DFT results

crystal & case & functional & remark & free energy of the adduct INT4 relative to the isolated reactants at 25 °C [kJ mol⁻¹] & Gibbs free energy of the fifth transition state (Ge–O bond cleavage) relative to the separated reactants at 25 °C [kJ mol⁻¹] & Gibbs free energy change from the separated reactants to the product complex at 25 °C [kJ mol⁻¹] \\
\hline
aqueous-phase Ge–O bond scission by F⁻ in the Ge(OH)F2-OSiH3 model cluster for the oxide of SiGe & microsolvated by 3 extra waters, 1 mol/L etchant, associative route & PBE0-D3(BJ)/SMD//B3LYP-D4 & this method missed its lab check & -13.1 & -4.0 & -27.3 \\